Calculated properties

compound; symmetry; system; method; result
S4 Te2 W3; -; sheet; PET-OMat-S (machine-learned potential); ΔH_f -0.58 eV per atom
Bi2 Co1 O6 Sn1; R3, no. 146; -; DFT (PBEsol); largest local spin magnetic moment μ_spin 2.520 μ_B